First-principles data

At the r²SCAN level, MnTe2 [P-3m1] shows a ρ$_{calc}$ of 6.29 g cm⁻³, a cohesion energy of 2.99 eV/atom and a DOS at E$_{F}$ of 0.407 per eV per atom. Experiment gives MnTe2 (Pa-3) a density of 6.15 g/cm³ (from lattice constant).
According to r²SCAN, InTaF$_{3}$ [P1] has a ρ$_{calc}$ of 6.70 g cm⁻³, an energy above the convex hull of competing phases of 38 meV atom⁻¹, a cohesion energy of 5.07 eV/atom and a DOS at E$_{F}$ of 0.14 per eV per atom.
At the r²SCAN level, Ga$_{3}$AlO$_{6}$ [P$\bar{1}$] shows a ρ$_{calc}$ of 5.42 g cm⁻³, an energy above the convex hull of competing phases of 3 meV atom⁻¹ and a cohesion energy of 5.30 eV/atom.
According to r2SCAN+rVV10, Ga(HF$_{2}$)F$_{2}$ [P2$_{1}$/m] has a ρ$_{calc}$ of 3.64 g cm⁻³, an energy above the convex hull of competing phases of 48 meV atom⁻¹ and a cohesion energy of 3.96 eV/atom.